r2SCAN+U run on MgMn3Fe8O16 (#160) finished: computed direct band gap = 1.11 eV
r²SCAN run on CaCoRh2B2 (#65) finished: cell volume per atom = 12 Å^3/atom
r²SCAN run on LiLa2NbO6 (#148) finished: theoretical density = 6.22 g/cm3, energy relative to the most stable decomposition products = 25 meV per atom, atomisation energy per atom = 6.59 eV per atom
HSE run on Li4SrN2 (#141) finished: magnetic moment per atom = 0.0 Bohr magnetons per atom
GGA-PBE run on TlFeCl4 (#31) finished: computed energy band gap = 1.4 eV
r2SCAN+rVV10 run on TlMnCrO4 (#59) finished: theoretical density = 6.64 g/cm3, energy relative to the most stable decomposition products = -10 meV per atom, atomisation energy per atom = 4.96 eV per atom
HSE run on Li5Mg2Ge (#123) finished: computed energy band gap = 0.0 eV
r²SCAN run on Nb2Mo2Co7Ga4 (#113) finished: cell volume per atom = 13 Å^3/atom
r²SCAN run on CsLiGeF6 (#74) finished: elastic shear modulus = 15 GPa, elastic modulus = 40 GPa
r²SCAN run on Ce2RhPt4Si3 (#129) finished: computed energy band gap = 0.0 eV
r²SCAN run on FeRuO3F2 (#38) finished: site magnetic moment (max.) = 3.78 Bohr magnetons, saturation magnetization = 0.00 T, absolute value of the spin polarization at EF = 0.0 %, magnetic energy difference ΔE = E_other − EFM (lowest-energy other order) = -125 meV per magnetic atom
r²SCAN run on Rb2HgF2 (#129) finished: formation energy per atom = -2.2 eV per atom
r2SCAN+rVV10 run on TlCuHgTeSe (Pnma) finished: cell volume per atom = 27 Å^3/atom
r²SCAN run on PbOs2O6 (#155) finished: theoretical density = 9.90 g/cm3, energy relative to the most stable decomposition products = 130 meV per atom, atomisation energy per atom = 5.07 eV per atom
r2SCAN0 run on orthorhombic BaF2 (Pnma) finished: formation energy per atom = -4.3 eV per atom [measured: BaF2 (Fm-3m): formation enthalpy = -1207.1 kJ/mol (298 K)]
r²SCAN run on TiPdSn (#189) finished: magnetic moment per atom = 0.0 Bohr magnetons per atom